Computed values

r2SCAN meta-GGA predicts that Bi2MgRhO6 in P2_1/c, no. 14 has a shear modulus of 65.2 GPa, an elastic modulus of 163 GPa, a Poisson coefficient of 0.25, a ρ of 8.71 g/cm³, a bulk modulus of 107 GPa and a Ranganathan–Ostoja-Starzewski anisotropy index of 0.16.